compound  system  method  remark  result
a-HfO2 (6.7 OH/nm²)  (cyclopentadienyl)trimethoxohafnium adsorbed on a full inhibitor layer of aniline (bound by aniline + OH* → C6H6N* + H2O; 4.2 per nm²), 1.19 nm² cell, gas at 10 Pa  transition-state theory on optB88-vdW//r2SCAN+rVV10  not checked against measurements; one patch of a glass that a learned potential made; with estimated vibrations  log10 of the fractional coverage of physisorbed or chemisorbed intact molecules in equilibrium with the gas at 250 °C, not counting reactions -7.2
bare TiN(100) slab  RuO4 adsorbed on a full inhibitor layer of methanesulfonic acid (bound by MeSO3H → CH3SO3* + ½ H2; 5.6 per nm²), less one molecule per cell,, 1.78 nm² cell, gas at 10 Pa  transition-state theory on r2SCAN+rVV10  not checked against measurements; with estimated vibrations  log10 of the fractional coverage of physisorbed or chemisorbed intact molecules in equilibrium with the gas at 250 °C, not counting reactions 0.0
β-Si3N4(0001) with 6.0 Si-H and 6.0 NH per nm²  bis(ethylcyclopentadienyl)ruthenium adsorbed, 1.50 nm² cell, gas at 10 Pa  transition-state theory on r2SCAN+rVV10  not checked against measurements  log10 of the fractional coverage of physisorbed or chemisorbed intact molecules in equilibrium with the gas at 250 °C, not counting reactions -7.1
methylated amorphous SiO2 (a model of SiOCH), with 2.8 Si-CH3 and 1.4 OH per nm²  tricarbonyl(trimethylenemethane)ruthenium adsorbed on a full inhibitor layer of (3-aminopropyl)triethoxysilane (bound by APTES + H* → SiC7H18NO2* + C2H6O; 0.7 per nm²), 1.45 nm² cell, gas at 10 Pa  transition-state theory on optB88-vdW//r2SCAN+rVV10  not checked against measurements; one patch of a glass that a learned potential made; the slab may have a lower form; with estimated vibrations  log10 of the fractional coverage of physisorbed or chemisorbed intact molecules in equilibrium with the gas at 250 °C, not counting reactions -6.0
bare Ru(0001) slab  tetrakis(dimethylamido)hafnium adsorbed on a full inhibitor layer of p-toluidine (bound by toluidine → C7H8N* + ½ H2; 1.9 per nm²), less one molecule per cell,, 1.57 nm² cell, gas at 10 Pa  transition-state theory on r2SCAN+rVV10  not checked against measurements; with estimated vibrations  log10 of the fractional coverage of physisorbed or chemisorbed intact molecules in equilibrium with the gas at 250 °C, not counting reactions 0.0
bare W(110)  MoCl5 adsorbed on a full inhibitor layer of CF3C2H4SH (bound by CF3C2H4SH → C3H4SF3* + ½ H2; 6.1 per nm²), less one molecule per cell,, 1.48 nm² cell, gas at 10 Pa  transition-state theory on optB88-vdW//r2SCAN+rVV10  not checked against measurements; it binds more strongly between the inhibitors; the reference layer relaxed to a lower form; with estimated vibrations  log10 of the fractional coverage of physisorbed or chemisorbed intact molecules in equilibrium with the gas at 400 °C, not counting reactions -9.0
wurtzite CoO(0001) with 5.7 bridging OH per nm² (a model of native cobalt oxide)  bis(acetylacetonato)dicarbonylruthenium adsorbed, 1.40 nm² cell, gas at 10 Pa  transition-state theory on rev-vdW-DF2//r2SCAN+rVV10  not checked against measurements; a lower, reacted state exists; this method nearly closes the oxide's gap  log10 of the fractional coverage of physisorbed or chemisorbed intact molecules in equilibrium with the gas at 250 °C, not counting reactions -8.3
bare Cu(111)  dimethylbis(methylcyclopentadienyl)hafnium adsorbed on a full inhibitor layer of aniline (bound by aniline → C6H6N* + ½ H2; 5.4 per nm²), 1.48 nm² cell, gas at 10 Pa  transition-state theory on optB88-vdW//r2SCAN+rVV10  not checked against measurements; with estimated vibrations  log10 of the fractional coverage of physisorbed or chemisorbed intact molecules in equilibrium with the gas at 250 °C, not counting reactions -8.8
Si(100)-2×1 fully covered by H–Si–Si–NH2 dimers with the same orientation along the row  tricarbonyl(trimethylenemethane)ruthenium adsorbed, 1.18 nm² cell, gas at 10 Pa  transition-state theory on HSE06-D3(BJ)//r2SCAN+rVV10  not checked against measurements  log10 of the fractional coverage of physisorbed or chemisorbed intact molecules in equilibrium with the gas at 250 °C, not counting reactions -8.3
bare NiSi(010), in the setting Pnma, whose b is the shortest axis  bis(ethylcyclopentadienyl)ruthenium adsorbed, 1.13 nm² cell, gas at 10 Pa  transition-state theory on optB88-vdW//r2SCAN+rVV10  not checked against measurements; crowded by its periodic images; the adsorbed molecule has a nearly broken bond; the slab has a lower form  log10 of the fractional coverage of physisorbed or chemisorbed intact molecules in equilibrium with the gas at 250 °C, not counting reactions 0.0
Si0.5Ge0.5(100) with Si-OH and Ge-H on every dimer, zigzagging between the two sides of the row  HfCl4 adsorbed on a full inhibitor layer of (dimethylamino)trimethylsilane (bound by SiMe3(NMe2) + H* → SiC3H9* + C2H7N; 3.3 per nm²), less one molecule per cell,, 1.22 nm² cell, gas at 10 Pa  transition-state theory on ωB97M-V//r2SCAN+rVV10  not checked against measurements; one random arrangement of the alloy; with estimated vibrations  log10 of the fractional coverage of physisorbed or chemisorbed intact molecules in equilibrium with the gas at 250 °C, not counting reactions -1.0
bare Mo(110) slab  MoO2Cl2 adsorbed on a full inhibitor layer of tris(dimethylamino)(methyl)silane (bound by SiMe(NMe2)3 → SiC5H15N2* + C2H6N*; 1.3 per nm²), less one molecule per cell,, 1.54 nm² cell, gas at 10 Pa  transition-state theory on rev-vdW-DF2//r2SCAN+rVV10  not checked against measurements; with estimated vibrations  log10 of the fractional coverage of physisorbed or chemisorbed intact molecules in equilibrium with the gas at 400 °C, not counting reactions 0.0
bare C54-TiSi2(001)  H2O adsorbed on a full inhibitor layer of butanal (bound by butanal → C4H7O* + H*; 3.8 per nm²), 1.57 nm² cell, gas at 10 Pa  transition-state theory on rev-vdW-DF2//r2SCAN+rVV10  r2SCAN+rVV10 missed its lab check on layers' densities and losses; the slab has a lower form  log10 of the fractional coverage of physisorbed or chemisorbed intact molecules in equilibrium with the gas at 250 °C, not counting reactions -6.2
hydroxylated (0001) surface of wurtzite ZnO with 5.6 bridging OH groups per nm²  bis(ethylcyclopentadienyl)ruthenium adsorbed on a full inhibitor layer of butanethiol (bound by BuSH + OH* → C4H9S* + H2O; 5.5 per nm²), 1.44 nm² cell, gas at 10 Pa  transition-state theory on HSE06-D3(BJ)//r2SCAN+rVV10  not checked against measurements; the polar slab has an unscreened field; with estimated vibrations  log10 of the fractional coverage of physisorbed or chemisorbed intact molecules in equilibrium with the gas at 250 °C, not counting reactions -10.5
AlN(0001), with NH2 on three in four of the top Al atoms and NH3 on the rest, carrying the product of Ru(PhEt)(Et-chd) → Ru(PhEt)* + Et-chd  H2 adsorbed, 1.00 nm² cell, gas at 10 Pa  transition-state theory on r2SCAN+rVV10  not checked against measurements; includes a rearrangement of the surface; the polar slab has an unscreened field; the precursor's own reaction is doubtful  log10 of the fractional coverage of physisorbed or chemisorbed intact molecules in equilibrium with the gas at 250 °C, not counting reactions -7.3
amorphous MoO3 slab with a surface OH density of 4.1 per nm², modeling the native oxide on molybdenum  tricarbonyl(trimethylenemethane)ruthenium adsorbed on a full inhibitor layer of bis(dimethylamino)dimethylsilane (bound by SiMe2(NMe2)2 + H* → SiC4H12N* + C2H7N; 2.0 per nm²), less one molecule per cell,, 1.46 nm² cell, gas at 10 Pa  transition-state theory on HSE06-D3(BJ)//r2SCAN+rVV10  not checked against measurements; one patch of a glass that a learned potential made; the reference layer relaxed to a lower form; with estimated vibrations  log10 of the fractional coverage of physisorbed or chemisorbed intact molecules in equilibrium with the gas at 250 °C, not counting reactions -5.1
Cu2O(100) with 5.6 μ-OH/nm² (a copper native-oxide model) bearing the O-WCl4* product of O-H* + WCl5 → O-WCl4* + HCl  H2 adsorbed, 1.43 nm² cell, gas at 10 Pa  transition-state theory on rev-vdW-DF2//r2SCAN+rVV10  not checked against measurements  log10 of the fractional coverage of physisorbed or chemisorbed intact molecules in equilibrium with the gas at 250 °C, not counting reactions -10.9
a-Si2N2O with NH2, OH and NH surface densities of 1.7, 3.4 and 3.4 nm⁻²  tetrakis(tert-butoxo)hafnium adsorbed, 1.18 nm² cell, gas at 10 Pa  transition-state theory on HSE06-D3(BJ)//r2SCAN+rVV10  not checked against measurements; a lower, reacted state exists; crowded by its periodic images; one patch of a glass that a learned potential made; the slab has a lower form  log10 of the fractional coverage of physisorbed or chemisorbed intact molecules in equilibrium with the gas at 250 °C, not counting reactions -6.7
bare Ir(111) slab  bis(ethylcyclopentadienyl)ruthenium adsorbed on a full inhibitor layer of (dimethylamino)trimethylsilane (bound by SiMe3(NMe2) → SiC5H14N* + ½ H2; 1.9 per nm²), less one molecule per cell,, 1.59 nm² cell, gas at 10 Pa  transition-state theory on r2SCAN+rVV10  not checked against measurements; with estimated vibrations  log10 of the fractional coverage of physisorbed or chemisorbed intact molecules in equilibrium with the gas at 250 °C, not counting reactions -2.4
hydroxylated rutile SnO2(110), with 4.7 terminal OH and 4.7 bridging OH per nm²  MoCl5 adsorbed on a full inhibitor layer of (dimethylamino)trimethylsilane (bound by SiMe3(NMe2) + H* → SiC3H9* + C2H7N; 2.3 per nm²), 1.29 nm² cell, gas at 10 Pa  transition-state theory on optB88-vdW//r2SCAN+rVV10  not checked against measurements; sensitive to the slab's thickness; with estimated vibrations  log10 of the fractional coverage of physisorbed or chemisorbed intact molecules in equilibrium with the gas at 400 °C, not counting reactions -9.8
GaN(0001) with three OH and one H2O per four surface Ga atoms  HfCl4 adsorbed, 1.05 nm² cell, gas at 10 Pa  transition-state theory on rev-vdW-DF2//r2SCAN+rVV10  not checked against measurements; includes a surface proton's move; the polar slab has an unscreened field; the slab has a lower form  log10 of the fractional coverage of physisorbed or chemisorbed intact molecules in equilibrium with the gas at 250 °C, not counting reactions -0.1
disordered RuO2/Ru(0001) with 3.8 OH nm⁻², a stand-in for ruthenium's native oxide  MoCl5 adsorbed on a full inhibitor layer of butanethiol (bound by BuSH + OH* → C4H9S* + H2O; 3.8 per nm²), 1.57 nm² cell, gas at 10 Pa  transition-state theory on optB88-vdW//r2SCAN+rVV10  not checked against measurements; its electronic state is in doubt; one patch of a glass that a learned potential made; the adsorbed precursor is ionized, so this holds only at about one per cell; with estimated vibrations  log10 of the fractional coverage of physisorbed or chemisorbed intact molecules in equilibrium with the gas at 400 °C, not counting reactions -3.5
amorphous WO3 with 4.1 × 10¹⁴ OH/cm² (model of W native oxide)  MoCl5 adsorbed on a full inhibitor layer of acetic acid (bound by AcOH + OH* → C2H3O2* + H2O; 3.4 per nm²), less one molecule per cell,, 1.46 nm² cell, gas at 10 Pa  transition-state theory on rev-vdW-DF2//r2SCAN+rVV10  not checked against measurements; one patch of a glass that a learned potential made; with estimated vibrations  log10 of the fractional coverage of physisorbed or chemisorbed intact molecules in equilibrium with the gas at 400 °C, not counting reactions -6.9
hydroxylated m-ZrO2(-111) slab carrying 4.5 bridging OH per nm²  tricarbonyl(cycloheptatriene)molybdenum adsorbed, 1.33 nm² cell, gas at 10 Pa  transition-state theory on rev-vdW-DF2//r2SCAN+rVV10  not checked against measurements; a lower, reacted state exists; includes a rearrangement of the surface  log10 of the fractional coverage of physisorbed or chemisorbed intact molecules in equilibrium with the gas at 250 °C, not counting reactions -7.2